rev-vdW-DF2 predicts that WNi4 (space group I4/m) has a density of states within about 0.2 eV of the Fermi energy of 0.927 states/eV per atom.
GGA-PBEsol gives MgBe2Zn3Te6 (space group P3m1) a formation energy per atom of -0.4 eV per atom.
SevenNet-l3i5 (machine-learned potential) predicts that VNiCoGa (space group F-43m) has a cell volume per atom of 12 Å3/atom.
vdW-DF2 predicts that Sr2N2S (space group C2/c) (constrained to the Ca2N2S lattice) has a density of states within about 0.4 eV of the Fermi energy of 0.546 states/eV per atom.